| Compound | Symmetry | Case | Functional | Remark | Result |
|---|---|---|---|---|---|
| β-Ga2O3 | C2/m, no. 12 | pair made of interstitial H and a vacancy on the Ga sublattice, on the Ga site with 4 O neighbours at a mean 1.84 Å, net spin 2 μB at charge +2 and 1 μB at charge +1 | hybrid DFT (HSE06) | the same atoms are lower as another defect | charge-state transition level (2+/+) referenced to the VBM 1.09 eV; charge-state transition level (2+/+) under the CBM 3.12 eV |
| Rh | Fm-3m | kink in the A step (close-packed, with a square microfacet) on the (111) surface, unreconstructed, from the vicinal (15 13 23) surface with kinks 12.0 Å apart and terraces 8.7 Å wide, for the Rh atom with 8 neighbours within 3.20 Å | DFT (PBEsol) | - | atomic shift from the bulk-truncated position perpendicular to the vicinal plane (positive toward the vacuum) -0.11 Å; average change from bulk in the lengths of bonds to neighboring atoms -1.2 %; centre of gravity of the occupied d states referenced to the Fermi energy -2.47 eV |
| ordered Mg0.125Zn0.875Se | F-43m, no. 216 | As substitutional on Mg, an ordered alloy, in the growth that favours it most, with chemical potentials relative to the elements of 0 eV for As and -2.71 eV for Mg | r2SCAN with HSE06 band edges | not checked against measurements | formation energy at the VBM for charge state +2 -0.18 eV; formation energy at the VBM for charge state +1 0.11 eV; formation energy at the VBM for charge state 0 1.97 eV; formation energy at the VBM for charge state -1 4.21 eV; defect formation energy at mid-gap 1.36 eV |
| amorphous In-Ga-Zn oxide (In:Ga:Zn = 1:4:1) | - | In atom (bonded to 5 O at 2.05 to 2.39 Å), defect-free, quenched sample 8 | DFT (r2SCAN) | such values missed their lab check, which had only other elements; a learned potential made the glass | C_Q (e²qQ/h) of ¹¹⁵In -197 MHz; EFG asymmetry parameter η 0.47 |
| cubic Y2O3 | Ia-3 | Ge on Y's site next to Zr on Y's site, charge +1, spin 1/2, on the Y site with 6 O at a mean 2.28 Å and the Y site with 6 O at a mean 2.28 Å, about C1 symmetry, nucleus: O with 1 Ge at 1.85 Å and 3 Y at 2.34 to 2.52 Å, 1.85 Å from the atom with the most spin | r2SCAN on HSE06 geometries | this charge is never the stable one | CQ(¹⁷O) -5.25 MHz; site spin magnetisation (Voronoi-cell integration) 0.080 electrons |
| amorphous In-Zn oxide (In:Zn = 1:2) | - | In atom (bonded to 5 O and 1 H; to 6 O without the defect; 2.33 Å from the defect) at an O vacancy with one H 2.9 Å away (charge -1; as H on metal; the missing O was bonded to 1 In and 3 Zn; the metals nearest to the vacant site are Zn at 1.5 Å, Zn at 1.6 Å, Zn at 1.9 Å, In at 2.7 Å and In at 2.9 Å) | LAK on r2SCAN geometries | such values missed their lab check, which had only other elements; a learned potential made the glass; metals trap two of the electrons, and in HSE06 such forms are almost never as stable as charge +1 | C_Q (e²qQ/h) of ¹¹⁵In 296 MHz |
| Ru_Sc substitutional defect at the Σ11 (113)/[1-10] symmetric tilt GB in L1₂ Al3Sc | - | 1.81 solute atoms per nm² | r2SCAN + Landauer transport | this method missed its lab check on pure metals' clean boundaries; may not be converged | solute contribution to the specific grain boundary resistance 0.27 fΩ m²; area-normalized resistance 2.01 fΩ m²; average electron reflection coefficient 53.5 %; area-normalised Landauer conductance, G/A 0.2661 ×10¹⁵ S/m² |
| cubic In2O3 | - | pair made of a vacancy on the In sublattice and a N substitutional on O, charge 0, spin 1, on the In site with 6 O at a mean 2.19 Å, about C1 symmetry, nucleus: O with 4 In at 2.17 to 2.22 Å, 2.91 Å from the atom with the most spin | hybrid DFT (HSE06) | the sign means little, as η is near 1 | CQ(¹⁷O) -0.95 MHz; EFG asymmetry parameter η 0.91 |
| clean AlN(10-10) | - | reaction AsH3(g) → AsH2* + H* (dissociative adsorption; AsH2 goes to the Al atom and H to the N atom) at two top atoms that face each other across a trough (bare Al and bare N), 1.23 nm² cell | rev-vdW-DF2//r2SCAN+rVV10 | not checked against measurements | energy of adsorption of the unreacted species (exothermic taken as negative) -0.87 eV; E(product) − E(separated reactants) -1.81 eV |
| a free-standing (0001) film of 7 cation layers cut from wurtzite (P63mc) AlN | - | 2×2 cell, with 3 × (OH⁻ added on the positive face and H⁺ added on the negative face), doped with 1 Lu for Al per 33 Å² cell, dopants in the outermost cation layer at the polarization's positive face | LDA on r2SCAN+rVV10 geometries | not checked against measurements; includes a lasting rearrangement of the host | solution energy (taking up rock-salt LuN and giving off wurtzite AlN) -0.806 eV per Lu |
| adsorbed Ti atom on free-standing monolayer 2H-WS2 under 2% biaxial compressive strain | - | - | r2SCAN+rVV10 with spin–orbit coupling | the same atoms are lower as another defect; such values missed their lab check | charge-state transition level (+/0) referenced to the VBM 1.01 eV; charge-state transition level (+/0) under the CBM 0.75 eV; defect level ε(+1/0) with respect to the vacuum level -4.64 eV; charge-state transition level (0/−) referenced to the VBM 2.00 eV; charge-state transition level (0/−) under the CBM -0.24 eV; defect level ε(0/-1) with respect to the vacuum level -3.65 eV |
| OH-covered a-Ta2O5 with 4.7 OH nm⁻² | - | reaction O-H* + O-AlEt2* → (O)2AlEt* + C2H6 (later ligand exchange; following O-H* + AlEt3 → O-AlEt2* + C2H6; the grafted Al is bonded to one O and one OH of the surface), 1.27 nm² cell | r2SCAN+rVV10 | one patch of a glass that a learned potential made | net charge of the reacting O atom from Bader analysis of the transition state -1.37 e; net charge of the reacting H atom from Bader analysis of the transition state 0.46 e; net charge of the reacting Al atom from Bader analysis of the transition state 2.48 e; net charge of the reacting C atom from Bader analysis of the transition state -0.56 e |
| gallium zinc oxide (amorphous, 5 Ga per 1 Zn) | - | O atom (bonded to 3 Ga; 3.09 Å from the defect) at an O vacancy with one H 2.2 Å away (charge -1; as H on metal; the missing O was bonded to 2 Ga and 1 Zn; the metals nearest to the vacant site are Ga at 1.6 Å, Ga at 1.7 Å, Zn at 2.4 Å, Ga at 3.0 Å and Ga at 3.1 Å) | DFT (r2SCAN) | such values missed their lab check; a learned potential made the glass; metals trap two of the electrons | ¹⁷O quadrupolar coupling constant C_Q 3.65 MHz; EFG asymmetry parameter η 0.59 |
| third saddle point on the path by which the OH⁻ anion cleaves the Si–N bond of the silicon nitride model compound SiF3-NHSiF3 in water | - | 3 further explicit waters, etchant at 1 mol/L, associative path; at this point: Si-N breaks and 2 H transfers | B3LYP-D4/C-PCM | - | length of the Si–N bond to the leaving group 1.959 Å; magnitude of the unstable-mode frequency 378 cm⁻¹ |
| gas-phase reaction C6H5NH2 + SiCl(OSiH3)3 → HCl + Si(OSiH3)3(NHC6H5) | - | second reactant: a molecular model of a chloride; surface modeled: silica | transition-state theory with Eckart tunneling on ωB97M-V//ωB97X-D3(BJ) | not checked against measurements | log10 of the fraction of collisions leading to reaction at 100 °C (high-pressure limit) -13.6; log10 of the fraction of collisions leading to reaction at 200 °C (high-pressure limit) -12.4; log10 of the fraction of collisions leading to reaction at 300 °C (high-pressure limit) -11.6; log10 of the fraction of collisions leading to reaction at 400 °C (high-pressure limit) -11.0 |
| α-cristobalite SiO2(101) with 4.9 single silanols per nm² | - | band of the C-C stretch of CH bonded to two C and Hf (the higher in wavenumber of 2 such; 2 modes per cell) at the reacting site before the step O-Hf(C5H5)(NMe2)(OH)* + H2O → O-Hf(C5H5)(OH)2* + HNMe2 (earlier: HfCp(NMe2)3 binds at O-H and loses NMe2 as HNMe2, then H2O replaces the grafted group's NMe2 with OH, releasing HNMe2), 1.6 nm² cell | DFT (PBEsol) | not checked against measurements | IR band intensity per simulation cell (electric field along the surface normal) 0.0 km/mol |
| initially bare NiSi(010), in the setting Pnma, whose b is the shortest axis, after adsorbing 14.2 N per nm² | - | reaction N(g) → N(surface), 1.13 nm² cell | rev-vdW-DF2//r2SCAN+rVV10 | not checked against measurements; a rebuilt layer, which a real surface needn't reach; the starting surface has a lower form | avg. reaction energy, zero to current coverage -5.96 eV |
| ScAl | Pm-3m | Ar trapped at a vacancy of Al, Ar next to 8 Sc and 1 Al | DFT (r2SCAN) | rough, from a coarse k-mesh | relaxation volume ΔV_rel 15.8 Å3 |
| exchange reaction SiHCl2CH2CH3(g) + Zn(C2H5)2(g) → SiCl2(CH2CH3)2(g) + ZnH(C2H5)(g) | - | - | ωB97X-D3(BJ) | - | entropy of activation at 298 K and 1 bar (singlet pathway, from separated reactants) -205.2 J/(mol K); zero-point energy correction to the activation enthalpy from separated reactants (singlet pathway) 4.8 kJ mol⁻¹ |
| amorphous Ga-Zn oxide (Ga:Zn = 1:1) | - | O atom (bonded to 2 Ga and 1 Zn; 2.87 Å from the defect) at interstitial H (charge -1; as H on metal; nearest metals Zn at 1.6 Å, Ga at 2.1 Å, Ga at 2.4 Å, Zn at 3.0 Å and Zn at 3.1 Å) | DFT (r2SCAN) | not checked against measurements; a learned potential made the glass; usually not the lowest form at this charge; without the cell's charged background, about 0.2 eV higher per unit of positive charge; with the core hole its sign may differ | initial-state contribution to the O 1s binding energy shift from the average over O atoms in the defect-free film -0.02 eV; initial-state O 1s core-level shift (CLS) from the same atom's binding energy in the pristine structure -0.23 eV |
| Ru(10-10) with 6.5 Cl/nm² on the terrace | - | etch step *RuO3 + *Cl → RuO3Cl(g) (the Ru is an adatom, and takes Cl from the terrace), 0.92 nm² cell | r2SCAN+rVV10 | not checked against measurements; a higher saddle may lie on the way; r2SCAN+rVV10's magnetism here may be an artefact; the open-shell product is less sure | overall activation barrier including product desorption (maximum energy increase from any state to a subsequent one) 6.32 eV |
| atomic O adsorbed on Al/Co-terminated CoAl(110) precovered with 6.6 CO per nm² | - | 0.91 nm² cell | rev-vdW-DF2 | - | Bader charge on the adsorbate (net) -1.49 e; Δφ on adsorption 0.09 eV; largest harmonic frequency of the adsorbed species 536 cm⁻¹ |
| hydroxylated rutile SnO2(110) with terminal OH at 4.7 nm⁻² and bridging OH at 4.7 nm⁻² | - | reaction OH* + N2H4 → NHNH2* + H2O (surface group's replacement), 1.29 nm² cell | r2SCAN+rVV10 | sensitive to the slab's thickness | ZPE correction to the adsorption energy of the unreacted adsorbed state 0.09 eV |
| wurtzite GaN | P63mc, no. 186 | pair made of a vacancy on the Ga sublattice and a Zn substitutional on Ga, net spin 2 μB at charge 0 and 3 μB at charge -1, in a metastable form at charge 0 | DFT (r2SCAN) | the same atoms are lower as another defect; may be a broken-symmetry spin state; the spin is unsure | configuration-coordinate difference ΔQ between the q = 0 and q = -1 equilibrium geometries 1.26 amu^½ Å; maximum ionic displacement between the 0 and -1 charge states 0.08 Å |
| Si(111), with one OH on each top Si atom | - | ordered monolayer of the aminosilane C14H16F17NSi (O-H* + R-SiMe2(NMe2) → O-SiMe2R* + HNMe2, R = 1H,1H,2H,2H-perfluorodecyl) | BEEF-vdW on rev-vdW-DF2 geometries | not checked against measurements; a small difference, which magnifies errors | ΔE per added molecule (2.23 → 2.61 molecules/nm², ΔE < 0 favorable) -0.8 eV; ΔE per added molecule (2.61 → 3.13 molecules/nm², ΔE < 0 favorable) 1.4 eV |
| CdS | F-43m, no. 216 | in tension along [110], other stresses relaxed | DFT (r2SCAN) | - | [001] lateral strain at a longitudinal tensile strain of 15% -15.3 %; [001] lateral strain at a longitudinal tensile strain of 17.5% -18.5 %; [001] lateral strain at a longitudinal tensile strain of 20% -21.8 %; [001] lateral strain at a longitudinal tensile strain of 22.5% -25.5 % |
| strontium-doped Hf0.5Zr0.5O2, antipolar orthorhombic phase (Pbca), 3.12% of cation sites doped, 1.56% of oxygen sites vacant as compensation | - | clamped to the polar phase's (001) plane at +1% biaxial strain, in its own lowest orientation, one quasi-random Zr16Hf15SrO63 cell | r2SCAN+rVV10 | not checked against measurements | energy relative to the polar o-phase (Pca2_1) film -21.1 meV per formula unit |
| F-doped silicon oxide (SiOF) with 7 at.% F (amorphous Si36F8O68 model) | - | reaction Si-O + H2S → Si-SH + H-O of one molecule with one Si-O bond, at one 1.63 Å bond picked for a low transition state, with the attacked Si bonded to 4 O, and the leaving O to 2 Si at an angle of 132° to the bond | r2SCAN+rVV10 | the glass is a bond-switching model; the highest of 2 saddles; rough, as the saddle's unstable mode wasn't resolved | ZPE correction to the TS energy (relative to the gas-phase molecule and the empty glass) 0.12 eV |
| amorphous oxide with a metal composition of In:Ga:Zn = 1:1:2 | - | Ga atom (neighbours O at 1.82, 1.85 and 1.86 Å; nearest metal Ga at 3.04 Å; 1.89 Å from the defect) with the most spin in its sphere at an O vacancy with one H 2.2 Å away (charge 0; as H on metal; the missing O was bonded to 2 Ga and 1 Zn; the metals nearest to the vacant site are Ga at 1.9 Å, Zn at 2.5 Å, Ga at 2.7 Å, Zn at 3.1 Å and Zn at 3.2 Å) | HSE06 on r2SCAN geometries | a learned potential made the glass; this form is never the stable one in HSE06 | s-like net spin within the atom's PAW radius 0.111 electrons; l = 1 projected spin population in the atom's PAW augmentation sphere 0.117 electrons; d contribution to the atomic spin moment inside the PAW sphere 0.007 electrons |
| monoclinic HfO2 | P21/c, no. 14 | pair made of a W substitutional on Hf and a Mg substitutional on Hf, charge -2, spin 1, about C1 symmetry, nucleus: Hf with 7 O at 2.06 to 2.25 Å, 3.41 Å from the atom with the most spin | DD-PBE0 on HSE06 geometries | hardly checked against measurements for such a metal; the isotropic part lacks core polarization | ¹⁷⁷Hf isotropic hyperfine parameter a_iso 8.13 MHz; dipolar ¹⁷⁷Hf hyperfine coupling constant T (A∥ = a_iso + 2T) -0.24 MHz |
| O vacancy with added NH near the interface of amorphous SiO2 on amorphous InGaZnO4 | - | 3.3 Å into the amorphous InGaZnO4 from interface 1 | TASK | one site in one model; a metastable level in HSE06; the passivant doesn't stay bonded at the defect; includes a wider rearrangement of the stack; an unsure charge correction; its depth differs with its charge; the same calculation in HSE06 missed its lab check | (+4/+3) charge transition level above the VBM of amorphous InGaZnO4 1.09 eV |
| 4H-SiC | P63mc | As on Si's site next to vanadium (V, which isn't a vacancy) on Si's site, on the hexagonal site of Si and the quasi-cubic site of Si, net spin 1 μB at charge +1 and 2 μB at charge 0 | DFT (r2SCAN) | such values missed their lab check | free-to-bound emission linewidth at 0 K (electron capture in charge state +1) 0.39 eV; PL FWHM (0 K, hole capture, initial charge 0) 0.39 eV |